Calculated properties

[HSE06 hybrid DFT] GaCuSTe [Cc, monoclinic]: ΔHf = -0.5 eV atom⁻¹
[PET-OMat-S (machine-learned potential)] Al3Pd4La [C2/m, monoclinic]: ΔHf = -0.9 eV atom⁻¹
[PET-MAD-S 1.6 (machine-learned potential)] wurtzite tin monocarbide: ΔHf = 0.7 eV atom⁻¹
[rSCAN] Cd2Mg2CsAs3 [P4mm, tetragonal] (remark: doubtful: it includes the strain energy of another functional's geometry): ΔHf = -0.6 eV atom⁻¹
[DFT (PBEsol)] Ti4CuNi2Pt [P4mm, tetragonal]: ΔHf = -0.4 eV atom⁻¹
[DFT-LDA] Heusler AlNi2Ti (remark: doubtful: it includes the strain energy of another functional's geometry): ΔHf = -0.7 eV atom⁻¹
[DFT (PBEsol)] Sc4AgCu2Zn [R-3m]: ΔHf = -0.3 eV atom⁻¹
[vdW-DF-cx] Sb2Se2S [R3m, rhombohedral]: ΔHf = -0.3 eV atom⁻¹
[rev-vdW-DF2] BiNiZr [Cmcm, orthorhombic]: ΔHf = -0.4 eV atom⁻¹
[PET-OMat-S (machine-learned potential)] Sn3TaSe8 [P-3m1, trigonal] (remark: doubtful: it includes the strain energy of another functional's geometry): ΔHf = -0.4 eV atom⁻¹
[PET-MAD-S 1.6 (machine-learned potential)] In5BAlP7 [R3m, rhombohedral]: ΔHf = -0.2 eV atom⁻¹
[HSE06 hybrid DFT] Al5Nb [R32, rhombohedral]: ΔHf = -0.3 eV atom⁻¹